Computed values

Ba2SnTiO6 (Fm-3m)
functional: DFT (r2SCAN)
structural energy difference relative to the P4/mmm form: -7.05 meV/atom